HSE06 hybrid DFT run on Ga1 In1 O6 Sc2 in R3 (remark: doubtful: it includes the strain energy of another functional's geometry) finished: enthalpy of mixing ΔH_mix from the R-3 end members ScInO3 and ScGaO3 = 8.514 meV per atom